formula  symmetry  functional  result
tetragonal SrNiAlSi$_2$  I$\bar{4}$m2  r2SCAN  elastic constant (C11) 169 GPa; elastic constant (C12) 52.2 GPa; elastic constant (C13) 53.7 GPa; elastic constant (C33) 177 GPa; elastic constant (C44) 74.7 GPa; elastic constant (C66) 53.4 GPa
tetragonal TaNb$_2$As  I$\bar{4}$  r2SCAN  elastic constant (C11) 282 GPa; elastic constant (C12) 173 GPa; elastic constant (C13) 146 GPa; elastic constant (C33) 330 GPa; elastic constant (C44) 70.8 GPa; elastic constant (C66) 113 GPa
ZrTi3As2P2  P3m1  r2SCAN  elastic constant (C11) 220 GPa; elastic constant (C12) 82.1 GPa; elastic constant (C13) 94.6 GPa; elastic constant (C33) 245 GPa; elastic constant (C44) 128 GPa; elastic constant (C14) -4.1 GPa
monoclinic Y$_6$P$_5$S  C2/m  r2SCAN  elastic constant (C46) 18.5 GPa
triclinic ZnIn$_2$VO$_6$  P1  r2SCAN+U  elastic constant (C44) 60.4 GPa; elastic constant (C55) 48.0 GPa; elastic constant (C66) 81.6 GPa; elastic constant (C14) 10.7 GPa; elastic constant (C15) 20.9 GPa; elastic constant (C16) -1.2 GPa
cubic Fe$_2$IrGe  F$\bar{4}$3m  r2SCAN  elastic constant (C11) 228 GPa; elastic constant (C12) 193 GPa; elastic constant (C44) 107 GPa
triclinic C$_{11}$H$_{12}$ClFN$_2$O$_2$  P$\bar{1}$  r2SCAN+rVV10  elastic constant (C24) -2.0 GPa; elastic constant (C25) 3.4 GPa; elastic constant (C26) -10.3 GPa; elastic constant (C34) 0.4 GPa; elastic constant (C35) 8.0 GPa; elastic constant (C36) -0.9 GPa
Sr2IrGe  Amm2  r2SCAN  elastic constant (C11) 88.7 GPa; elastic constant (C12) 27.5 GPa; elastic constant (C13) 33.8 GPa; elastic constant (C22) 75.2 GPa; elastic constant (C23) 32.3 GPa; elastic constant (C33) 73.7 GPa
orthorhombic TiMo$_5$  Cmmm  r2SCAN  elastic constant (C44) 86.8 GPa; elastic constant (C55) 151 GPa; elastic constant (C66) 92.3 GPa
Y4SiAsS2  P2/m  r2SCAN  elastic constant (C46) 16.9 GPa
orthorhombic BaRh$_2$Al$_5$  Immm  r2SCAN  elastic constant (C11) 105 GPa; elastic constant (C12) 41.7 GPa; elastic constant (C13) -7.3 GPa; elastic constant (C22) 154 GPa; elastic constant (C23) 40.3 GPa; elastic constant (C33) 65.6 GPa
CuCrHfS4  Imma  r2SCAN  elastic constant (C11) 166 GPa; elastic constant (C12) 52.3 GPa; elastic constant (C13) 64.4 GPa; elastic constant (C22) 152 GPa; elastic constant (C23) 71.2 GPa; elastic constant (C33) 131 GPa
Bi3In5S12  C2/m  r2SCAN  elastic constant (C44) 26.7 GPa; elastic constant (C55) 24.7 GPa; elastic constant (C66) 15.8 GPa; elastic constant (C15) -10.2 GPa; elastic constant (C25) -2.1 GPa; elastic constant (C35) 2.2 GPa
monoclinic ZnNiF$_5$  P2$_1$/c  r2SCAN+U  elastic constant (C11) 98.3 GPa; elastic constant (C12) 73.0 GPa; elastic constant (C13) 31.6 GPa; elastic constant (C22) 171 GPa; elastic constant (C23) 48.0 GPa; elastic constant (C33) 104 GPa
cubic WCr$_4$Al  F$\bar{4}$3m  r2SCAN  elastic constant (C11) 386 GPa; elastic constant (C12) 183 GPa; elastic constant (C44) 122 GPa
triclinic C$_9$H$_{12}$ClN  P$\bar{1}$  r2SCAN+rVV10  elastic constant (C24) -0.8 GPa; elastic constant (C25) -0.9 GPa; elastic constant (C26) -0.1 GPa; elastic constant (C34) -0.2 GPa; elastic constant (C35) 1.0 GPa; elastic constant (C36) 1.9 GPa
monoclinic Y$_2$Ru$_2$Ga$_2$C  C2/m  r2SCAN  elastic constant (C11) 204 GPa; elastic constant (C12) 72.2 GPa; elastic constant (C13) 63.2 GPa; elastic constant (C22) 172 GPa; elastic constant (C23) 102 GPa; elastic constant (C33) 176 GPa
orthorhombic MgZnSi  Pnma  r2SCAN  elastic constant (C11) 142 GPa; elastic constant (C12) 27.0 GPa; elastic constant (C13) 47.4 GPa; elastic constant (C22) 154 GPa; elastic constant (C23) 59.9 GPa; elastic constant (C33) 134 GPa
triclinic Ca$_2$B$_8$O$_{13}$(OH)$_2$  P$\bar{1}$  r2SCAN  elastic constant (C44) 23.7 GPa; elastic constant (C55) 49.7 GPa; elastic constant (C66) 44.7 GPa; elastic constant (C14) 2.6 GPa; elastic constant (C15) 9.7 GPa; elastic constant (C16) -8.9 GPa
rhombohedral BiNiIn$_2$O$_6$  R3  r2SCAN+U  elastic constant (C11) 258 GPa; elastic constant (C12) 138 GPa; elastic constant (C13) 110 GPa; elastic constant (C33) 196 GPa; elastic constant (C44) 60.1 GPa; elastic constant (C14) 4.2 GPa
monoclinic (ClF$_2$)(BF$_4$) (difluorochlorine(III) tetrafluoroborate)  P2$_1$/c  r2SCAN+rVV10  elastic constant (C44) 11.4 GPa; elastic constant (C55) 5.6 GPa; elastic constant (C66) 13.2 GPa; elastic constant (C15) 0.3 GPa; elastic constant (C25) 2.8 GPa; elastic constant (C35) -0.3 GPa
triclinic In$_2$SiSe$_3$  P$\bar{1}$  r2SCAN+rVV10  elastic constant (C44) 9.5 GPa; elastic constant (C55) 10.6 GPa; elastic constant (C66) 9.0 GPa; elastic constant (C14) -0.6 GPa; elastic constant (C15) -5.8 GPa; elastic constant (C16) 0.5 GPa
Ba3Pt2Sn4  C2/m  r2SCAN  elastic constant (C46) -2.3 GPa
monoclinic CaSO$_3$ (calcium sulphite)  P2$_1$/c  r2SCAN  elastic constant (C44) 42.8 GPa; elastic constant (C55) 26.6 GPa; elastic constant (C66) 31.7 GPa; elastic constant (C15) -7.9 GPa; elastic constant (C25) -7.7 GPa; elastic constant (C35) -2.1 GPa